First-principles data

LDA run on NaInGe (F-43m, #216), Mg_Na, substitution level 1/8 (remark: doubtful: it includes the strain energy of another functional's geometry) finished: substitution energy = 0.44 eV
PBEsol run on ordered Ga0.5Al0.5As0.75Sb0.25 (Cmm2, #35), Si_As (site 1 of 2), substitution level 1/12 (remark: doubtful) finished: substitution energy = 1.42 eV
PET-MAD-S 1.6 (machine-learned potential) run on Ti3Ir2NiAl3 (P-62m, #189), Sn_Al, substitution level 1/9 finished: substitution energy = 0.68 eV
r2SCAN+D3(BJ)+SOC run on RbF2 (I4/mmm, #139), Ba_Rb, substitution level 1/8 finished: substitution energy = -6.52 eV
PBEsol+D3 run on ordered HgS0.5Se0.5 (I-42d, #122), As_Se, substitution level 1/10 (remark: doubtful: it includes the strain energy of another functional's geometry) finished: substitution energy = 1.12 eV
PBEsol run on MgLaNi2P2 (P-3m1, #164), Li_Mg, substitution level 1/4 finished: substitution energy = -0.20 eV
PBEsol run on Cd7Se3Te4 (R3m), S substituting for Te (site 1 of 4), 1 in 12 finished: substitution energy = -0.50 eV
HSE06 run on RbInMo2O8 (rubidium indium molybdate) (P-3m1, #164), S_O (1-fold site), substitution level 1/24 (remark: doubtful: it includes the strain energy of another functional's geometry) finished: substitution energy = 2.10 eV
SG4 run on WAl5 (P6322, #182), Ge_Al (site 1 of 3), substitution level 1/40 (remark: doubtful: it includes the strain energy of another functional's geometry) finished: substitution energy = 0.57 eV
r2SCAN run on BaCuBiTe3 (P-1, #2), Sb_Bi, substitution level 1/6 finished: substitution energy = 0.42 eV
MACE-MPA-0 (machine-learned potential) run on Cr3Ir (Pm-3n, #223), Bi substitutional on Ir, 1 out of 8 finished: substitution energy = 2.87 eV
HSE06 run on Zr8C3N4O (R-3m, #166), Ge_C, substitution level 1/6 (remark: doubtful: it includes the strain energy of another functional's geometry) finished: substitution energy = 4.01 eV